Computed values

Q: What does r2SCAN give for Cl_i point defect near the SiO<sub>2</sub>-on-Si<sub>3</sub>N<sub>4</sub> interface (on the a-SiO<sub>2</sub> side, 2.5 Å from interface 2, bonds: 1 N at charge +1, 1 Si at charge -1) (remark: one site in one model; the same calculation in HSE06 missed its lab check)?
A: The Fermi level above the amorphous Si<sub>3</sub>N<sub>4</sub> VBM at which charge states 0 and -1 have equal formation energy is 0.62 eV.